Calculated properties

compound & space group & system & theory & remark & ω_max(Γ) [1/cm] \\
\hline
PbB₂GeO₆ & R-3 & at the lattice parameters of CaB₂GeO₆ & DFT-r2SCAN & without LO-TO splitting & 1323 \\
MgZnO₂ & P-6m2 & +0.8% [1-100] uniaxial strain & DFT-PBEsol & without LO-TO splitting & 505 \\
MgTlO₆I & P312 & at a pressure of 8 GPa & DFT-PBEsol & without LO-TO splitting & 722 \\
Pt2AuZn3 & P4/mmm & at 1.5 GPa & DFT-HSE06 & without LO-TO splitting & 213 \\
In₄AlAs₄Sb & R3m & - & PET-MAD-S 1.6 (machine-learned potential) & without LO-TO splitting & 365 \\
HfTiSi & I4/mmm & - & DFT-PBEsol & without LO-TO splitting & 354 \\
GaAl₃P₂Sb₂ & P-4m2 & - & PET-OMat-S (machine-learned potential) & without LO-TO splitting & 391 \\
AgCu5 & P4/mmm & +1.5% uniaxial strain along [110], other dimensions held & DFT-r2SCAN & without LO-TO splitting & 239 \\
AgAlTe₂ & P4₂/m & - & DFT-HSE06 & without LO-TO splitting & 367 \\
Zr₃C₂ & P-3m1 & - & DFT-PBEsol & without LO-TO splitting & 574 \\
Ca2SnO4 & Pbam & +3% biaxial strain in the (001) plane & DFT-r2SCAN & without LO-TO splitting & 593 \\
Cd₃Hg₃S₄Se₂ & P3m1 & - & DFT-r2SCAN & without LO-TO splitting & 284 \\
CoN & F-43m & -3% [110] uniaxial strain & DFT (LDA) & without LO-TO splitting & 677 \\
Sc₄Al₂CN & P-3m1 & - & PET-MAD-S 1.6 (machine-learned potential) & without LO-TO splitting & 569 \\
LaPdZnGe₂ & I-4m2 & - & DFT-r2SCAN & without LO-TO splitting & 229 \\
W₃MoRu₂ & Cmmm & - & PET-OMAD-S (machine-learned potential) & without LO-TO splitting & 240 \\
Nb₂S₅ & C2/c & - & PET-OMat-S (machine-learned potential) & without LO-TO splitting & 448 \\
GaAl₄N₅ & Imm2 & +0.5% [100] uniaxial strain & DFT-PBEsol & without LO-TO splitting & 777 \\
Hg₃ZnTe₄ & R3m & - & DFT-r2SCAN & without LO-TO splitting & 176 \\
TaMo₅ & Cmmm & at a pressure of 15 GPa & DFT-PBEsol & without LO-TO splitting & 291 \\
Ca₂PdCuP₂ & P-6m2 & - & DFT-HSE06 & without LO-TO splitting & 344 \\
VWIrCu & Pmmm & - & DFT-HSE06 & without LO-TO splitting & 286 \\
Li₃Tl₂Br₅ & C2/m & +1% biaxial strain parallel to (001), zero out-of-plane strain & DFT-PBEsol & without LO-TO splitting & 334 \\
Pd₅Ge₇ & I4mm & - & SevenNet-l3i5 (machine-learned potential) & without LO-TO splitting & 237 \\